Crystal, Symmetry, System, Theory, Result
SrAl4, I4/mmm, "Ca substituting for Sr, 1 in 5", PBE, density of states N(E) averaged over approximately EF ± 0.4 eV 0.297 states/eV per atom
Br4Nb2S3Se, "Cm, no. 8", "two-dimensional crystal, 3 monolayers", r2SCAN+rVV10, ionization energy 5.75 eV